Calculated properties

* RbLi2Sb (Amm2): SevenNet-0 (machine-learned potential) shear modulus (VRH average) 8.10 GPa, polycrystalline Young's modulus (Hill) 21.44 GPa, VRH Poisson's ratio 0.325, aggregate compressional wave velocity V$_{P}$ 3.196 km s⁻¹, transverse sound velocity v$_{t}$ of the polycrystalline aggregate 1.629 km s⁻¹, Θ$_{D}$ (elastic) 174.7 K
* C$_{3}$BrN (P2$_{1}$/m, monoclinic): r2SCAN+D4+SOC cell volume per atom 18.8 Å3/atom
* BaTiTa$_{2}$O$_{8}$ (P-3m1, trigonal), cell parameters taken from BaTiV$_{2}$O$_{8}$: HSE06 hybrid DFT average nearest-neighbor distance 1.903 Å, ⟨d⟩ from the Ta site to its 4 NNs 1.820 Å
* V6PtMg (Pm-3): MS-PBEl cell volume per atom 14.1 Å3/atom
* ilmenite-type ZnGeO$_{3}$ (R-3, rhombohedral), -1.5% (11-20) biaxial strain: r2SCAN meta-GGA cell volume per atom 9.7 Å3/atom
* ordered Si$_{0.5}$Ge$_{0.375}$Sn$_{0.125}$ (Cm, monoclinic), -1% (001) biaxial strain: WC calculated band gap 0.00 eV
* Pd$_{2}$AgZn (P4/mmm, tetragonal): BLYP ΔH$_{f}$ -0.38 eV per atom
* CdAlGaSe$_{3}$Te (P1, triclinic): r2SCAN meta-GGA ΔH$_{f}$ -0.77 eV per atom
* ZnAl$_{2}$Se$_{4}$ (I-42m, tetragonal), +1% (110) biaxial strain: r2SCAN meta-GGA strain energy per atom 1.605 meV/atom, direction-averaged in-plane stress σ$_{ip}$ (positive for tension) 1.055 GPa
* HfSe3 (P21/m), -1.5% uniaxial strain along [010]: HISS calculated band gap 1.14 eV; vs lab value: unstrained HfSe3 (ZrSe3 type, P21/m): optical gap = 1.02 eV (diffuse reflectance spectroscopy)
* ordered Ge$_{0.25}$Si$_{0.75}$O$_{2}$ (C2/m, monoclinic), cell parameters taken from SnSi$_{3}$O$_{8}$: HSE06 hybrid DFT calculated band gap 4.85 eV
* B3As2Sb (P3m1): B3PW91 calculated minimum vertical band gap 2.741 eV
* Sr$_{2}$CuSi (Amm2, orthorhombic): DFT (PBEsol) bulk modulus 38 GPa
* cubic Ca3AuN (Pm-3m), uniaxial strain ε = -2.4% along [001]: optB88-vdW (remark: without LO-TO splitting) maximum zone-center phonon frequency (no LO-TO splitting) 403 1/cm
* V$_{3}$AgCu (I4mm, tetragonal): DFT (PBEsol) cell volume per atom 13.4 Å3/atom
* Ti$_{2}$N (R-3m, rhombohedral): DFT-LDA electronic density of states near the Fermi level (within about 0.2 eV) 0.780 states/eV per atom, ⟨v$_{F}$⟩ 3.104 10⁵ m/s